At the HSEsol level, a neutral Ni-on-Cu antisite (site 2 of 3) in Ni4Cu3Al in Pmm2 (32-atom cell) shows a density of states within about 0.4 eV of the Fermi level of 0.484 states/eV per atom.